DFT results

Crystal	System	Method	m(H) within the atomic spheres at t = 2.03 fs [Bohr magnetons]	m(H) within the atomic spheres at t = 4.65 fs [Bohr magnetons]	m(H) within the atomic spheres at t = 8.5 fs [Bohr magnetons]	m(H) within the atomic spheres at t = 13.92 fs [Bohr magnetons]
H/Si(110) at 1 ML on top Si sites, with an excess of 4.8 H per nm²	recoil ejection of H from the surface, PKA: outermost H with 1 H–Si bond to the surface, E_PKA = 4.049 eV, direction: outward normal, cell: 1.25 nm², temperature: 0 K, one trajectory	r²SCAN molecular dynamics	0.00	0.00	0.32	0.35